monoclinic CsTiTe2 (C2/c, No. 15) was studied in r2SCAN+SOC (remark: doubtful), where its electron band mass equals 1.76 m_0. An atomically thin sheet of trigonal tin(IV) oxide (P-3m1, No. 164) (1-layer slab) was studied in r2SCAN meta-GGA, where its electron band mass equals 0.35 m_0. Within DFT-LDA, cubic Po2SO3 (Pn-3m, No. 224) is found to have an electron band mass of 0.12 m_0. Within rev-vdW-DF2, monoclinic InGa2Te3 (C2/m, No. 12) is found to have an electron band mass of 0.13 m_0. An atomically thin sheet of beta-copper monoiodide (P-3m1, No. 164) (number of layers: 2) was studied in v2-sregTM, where its electron band mass equals 0.29 m_0. Within r2SCAN meta-GGA, BaLuAuTe3 (Cmcm) is found to have an electron band mass of 0.61 m_0. Within DFT (PBEsol), monoclinic In2AlGa3N6 (Pm, No. 6) is found to have an electron band mass of 0.12 m_0. An atomically thin sheet of monoclinic palladium(II) selenite (C2/m, No. 12) (number of layers: 3) was studied in rVV10, where its electron band mass equals 1.15 m_0. Within DFT (PBEsol), an atomically thin sheet of rhombohedral HfSeH2 (R-3m, No. 166) (1-layer slab) is found to have an electron band mass of 1.02 m_0. Within r2SCAN+SOC, orthorhombic Ca3HfTi2Ir3Ga3 (Imm2, No. 44) (remark: doubtful) is found to have an electron band mass of 0.95 m_0. orthorhombic magnesium diazide (Fddd, No. 70) was studied in HLE16, where its electron band mass equals 2.94 m_0. An atomically thin sheet of monoclinic CdHgTe2 (P21/c, No. 14) (number of layers: 2) was studied in DFT-LDA, where its electron band mass equals 0.14 m_0. K2MgSnS4 (I-42m) was studied in HSE06 hybrid DFT, where its electron band mass equals 0.37 m_0. Within r2SCAN meta-GGA, rhombohedral BaSbO3 (R-3, No. 148) (remark: doubtful) is found to have an electron band mass of 0.28 m_0. Within TASK, a sheet of Mg2Ga2S5 (P-3m1) (1 layer) is found to have an electron band mass of 0.25 m_0. monoclinic SrCa4O5 (C2/m, No. 12) was studied in HISS (remark: doubtful), where its electron band mass equals 0.53 m_0.